Calculated properties

CaLi2N6Na2Si2Sr2 (#8)
functional: r2SCAN meta-GGA
enthalpy of formation: -0.92 eV per atom

GeInNaSe4 (#82)
functional: HSE06 hybrid DFT
computed Eg^dir: 2.69 eV
computed Eg (with SOC): 2.60 eV

alpha-AgAlO2
functional: r2SCAN meta-GGA
B0: 176 GPa

Hf11Ti35VSi (Pm)
functional: r2SCAN meta-GGA
maximum local moment m_max: 1.84 μ_B
spontaneous magnetization: 0.00 T
magnitude of the spin polarisation of the Fermi-level density of states: 0.00 %
energy advantage of parallel spin alignment over the best alternative arrangement: -8.1 meV per magnetic atom

Ca2UN3 (C2/m)
functional: r2SCAN meta-GGA
B0: 132 GPa

Na6LiAl3Ge2O12 (Pc)
functional: r2SCAN meta-GGA
shear modulus: 37 GPa
tensile modulus: 96 GPa

Be2InLiTe4 (#7)
functional: HSE06 hybrid DFT
computed bandgap energy: 2.04 eV

V7Mn6Fe2 (I4/mmm), (110) surface
functional: r2SCAN meta-GGA
surface formation energy: 2.31 J/m^2

ordered NaSn1.5Ge0.5As2 (#160)
functional: r2SCAN+rVV10
average surface energy γ_avg of the Wulff particle: 0.60 J/m^2
Wulff area fraction of the main facet family: 38 %
flatness of the equilibrium crystal shape: 1.12
equilibrium crystal shape (ECS) elongation: 1
particle sphericity from the Wulff construction: 0.93
formation energy of a 5-nanometer particle: -0.162 eV per atom

IrPt6Ru7Sc13Si (#1), (101) face
functional: r2SCAN meta-GGA
surface formation energy: 2.05 J/m^2

CdFeMn2Te4 (#121)
functional: r2SCAN+rVV10
remark: the magnetic order is undecided
maximum local moment m_max: 4.33 μ_B
spontaneous magnetization: 0.00 T

C2Cs2Ni (#164)
functional: r2SCAN+rVV10
computed bandgap energy: 0.56 eV

4Hb-Se2Ta (#194)
functional: r2SCAN+rVV10
density ρ: 8.51 g/cm3
energy relative to competing phases: 9 meV/atom
cohesion energy: 5.51 eV per atom
DOS at EF: 0.44 per eV per atom
experimental value: Se2Ta (α): density 8.6 g/cm³

chalcopyrite As2BeSi
functional: a fit to the RPA's screening (on r2SCAN's bands)
range-separation parameter of the model dielectric function: 1.24 Å⁻¹

Cu7O32PbW8 (#1)
functional: r2SCAN+U
computed bandgap energy: 1.15 eV

NaMn3Ir2As (P4/nmm)
functional: r2SCAN meta-GGA
enthalpy of formation: -0.52 eV per atom